First-principles data

Task: estimate the PBEsol+U result for Lu2CuN3 (Immm, No. 71) (lattice parameters set to La2CuN3 values).
Answer: density of states within about 0.2 eV of the Fermi level 0.536 states/eV per atom

Q: What does PBEsol+SOC give for Cr3Mo3Ge2 (R32)?
A: The density of states within about 0.2 eV of the Fermi level is 0.681 states/eV per atom.

Q: What does PBEsol+SOC give for Fe2Co5Ni (I4/mmm, No. 139) (ε_[001] = -3%, uniaxial)?
A: The density of states within about 0.2 eV of the Fermi level is 1.059 states/eV per atom, the largest spin moment on one atom is 2.520 μB and the largest orbital moment on one atom, in size is 0.070 μB.

Task: estimate the r2SCAN result for CoAg5Al (I4mm, No. 107).
Answer: density of states within about 0.2 eV of the Fermi level 0.338 states/eV per atom, spin polarisation near the Fermi level -22.92 % and largest spin moment on one atom 2.014 μB